Formula; Symmetry; System; Functional; Remark; Result
rhombohedral ScInSe₂Te; R3m; on the lattice of ScGaSe2Te; LDA; doubtful; density of states N(E) averaged over approximately EF ± 0.2 eV 0.184 states/eV per atom
monoclinic Al₇N₂P₃As₂; Cm; -; SevenNet-0 (machine-learned potential); -; lowest Γ-point phonon frequency excluding acoustic modes (imaginary reported as negative) 84.77 cm^-1
orthorhombic IrCo₂; Immm; -; GGA-PBE; -; "a-axis lattice constant 2.626 Å; unit cell dimension b 3.588 Å; unit cell dimension c 7.653 Å; mass density 14.28 g/cc; mean NN distance 2.539 Å; shortest Co–neighbor distance in the first coordination shell 2.539 Å"
cubic Sn₃Si₅; P4̄3m; -; GGA-PBEsol; -; ΔEf 0.13 eV per atom
trigonal GaAl₂; P3̄m1; +1.5% uniaxial strain along [0001]; PET-OMAD-S (machine-learned potential); -; "E_strain 0.798 meV atom⁻¹; uniaxial stress (tension positive) 0.995 GPa"
orthorhombic cesium peroxide; Immm; on the lattice of RbO; r²SCAN; -; hole effective mass (harmonic mean over directions) 1.238 mₑ
ScNi2Cu4; Pnma; -; GGA-PBE; -; ΔEf -0.15 eV per atom
hexagonal La2O2S; P-3m1; +0.75% biaxial strain in the (0001) plane; MACE-MPA-0 (machine-learned potential); -; "E_strain 1.105 meV atom⁻¹; half-trace of the in-plane stress tensor (compression negative) 1.155 GPa"